Simulation summary

Crystal	Symmetry	Case	Functional	Remark	Result
tetragonal NaHgPS4	I-4	-	DFT-PBEsol	-	CBM effective mass 0.43 m0
rhombohedral NaYTl2Cl6	R-3	neutral Tl-on-Y antisite, 40-atom simulation cell, with respect to the elemental phases	AM05	doubtful: it includes the strain energy of another functional's geometry	defect formation enthalpy ΔHf 6.54 eV
damiaoite (PtIn2)	-	Cd substitutional on Pt, 1-in-8 replacement	DFT-r2SCAN	-	a 6.457 Å; average bond length at the dopant site (8 nearest neighbors) 2.914 Å; relative change in volume per atom 2.190 %
tetragonal Tl2PtCl4Br2	I4/mmm	(101) facet, 22.8 Å thick	DFT-HSE06	-	mean nearest-neighbor separation 2.597 Å; separation of the film's two opposite outermost atomic planes 20.75 Å; shortest interatomic distance d_min 2.316 Å
tetragonal TiW4Si10	I4/mmm	Cr substitutional on W (site 1 of 2), 25% Cr-doped	r2SCAN+SOC	-	density of electronic states g(E) within roughly 0.4 eV on either side of the Fermi level 0.191 states/eV per atom
trigonal IrGe4	P3_121	Sc substitutional on Ir, 1-in-6 replacement	DFT-PBEsol	-	density of electronic states g(E) within roughly 0.4 eV on either side of the Fermi level 0.320 states/eV per atom
tetragonal BaScSi	P4/nmm	Al substitutional on Si, 1-in-8 replacement	mBEEF	doubtful: it includes the strain energy of another functional's geometry	substitution energy 0.83 eV
tetragonal yttrium tantalate (YTaO4)	I4_1md	-	DFT-PBEsol	-	single-crystal elastic constant C13 123.8 GPa; single-crystal elastic constant C33 401.9 GPa; single-crystal elastic constant C44 78.01 GPa; isotropic Poisson ratio (VRH) 0.351; isotropic aggregate VP 6.226 km/s; polycrystalline transverse sound velocity 2.980 km/s
Sc3SiSe2	Immm	(001) surface, 11.5 Å film	PET-OMat-S (machine-learned potential)	-	surface energy per unit area 0.71 J/m²
orthorhombic HfZr5GaBi2	Amm2	-	DFT-PBEsol	-	formation energy per atom -0.48 eV per atom
tetragonal Si4C	I4_1/amd	(101) facet, 10.4 Å thick	MACE-MPA-0 (machine-learned potential)	-	surface energy per unit area 1.19 J/m²
HfTi6Sn4	R-3m	-	DFT-HSE06	doubtful: it includes the strain energy of another functional's geometry	formation energy per atom -0.39 eV per atom
orthorhombic ordered ZnS0.25Te0.75	Amm2	neutral Te-on-Zn antisite (next to 1 S and 3 Te), 32-atom simulation cell, with respect to the elemental phases	DFT-HSE06	-	defect formation enthalpy ΔHf 3.03 eV
B2 NiAl	Pm-3m	V substituting for Ni, 1 in 16	PET-OMat-S (machine-learned potential)	-	substitution energy 1.77 eV
Hg5Se2Te3	I-4m2	(100) surface, 6.8 Å film	DFT-r2SCAN	-	IP 5.16 eV
orthorhombic Cr3GaC	Cmcm	-	DFT-PBEsol	-	a 2.822 Å; b-axis length 9.859 Å; lattice parameter c 7.803 Å
triclinic HgZnC4N4S4	P1	As substitutional on S, 1-in-8 replacement	r2SCAN+D3(BJ)-ATM	doubtful: it relaxed to a cell whose proportions differ from the given one's by over 8%	net spin magnetization integrated over the cell 1 Bohr magnetons; maximum local spin moment 0.226 Bohr magnetons
triclinic CdAlCl4	P-1	2D sheet, thickness of 2 layers	DFT (LDA)	-	E_vac − E_CBM 3.85 eV
tetragonal zinc diarsenide (ZnAs2)	I4_122	neutral As-on-Zn antisite, 24 atoms/cell	DFT (LDA)	-	calculated energy separation between the highest filled and lowest empty states 0.000 eV
cubic ScRhNiZn	F-43m	Pd substitutional on Ni, 1-in-8 replacement	DFT-HSE06	-	substitution energy -1.01 eV
Ga3B2NP4	R3m	(11-20) surface, 5.2 Å film	MACE-MPA-0 (machine-learned potential)	-	surface energy per unit area 0.56 J/m²
Ag2In	Pnma	(010) surface, 4.2 Å film	PET-MAD-S 1.6 (machine-learned potential)	-	surface energy per unit area 0.80 J/m²
monoclinic BaW2O6	C2/m	Nb substitutional on W, 1-in-8 replacement	optB88-vdW	doubtful: it includes the strain energy of another functional's geometry	substitution energy -1.86 eV
melilite-type Sr2MnGe2OS6	-	-	PBEsol+DMFT	not the ground state	largest persistent d-electron local moment in the paramagnet 4.778 Bohr magnetons; largest unscreened (instantaneous) d-shell local moment 4.802 Bohr magnetons